First-principles data

* a-InGaZnO4 cooled at a rate of 3 × 10¹² K/s, Zn atom (bonded to 5 O; 3.09 Å from the defect) at interstitial H (charge -1; as a hydroxyl; nearest metals Ga at 2.6 Å, Ga at 2.6 Å, Zn at 3.1 Å, Zn at 3.1 Å and Zn at 3.2 Å): r2SCAN (remark: not checked against measurements; a learned potential made the glass; metals trap two of the electrons, and in HSE06 such forms are almost never as stable as charge +1; includes a lasting rearrangement of the glass; without the cell's charged background, about 0.2 eV higher per unit of positive charge; with the core hole its sign may differ) Zn 1s BE shift (initial state only) vs. mean Zn BE of the defect-free film -0.02 eV, defect-induced initial-state shift in the Zn 1s binding energy of the same atom -0.02 eV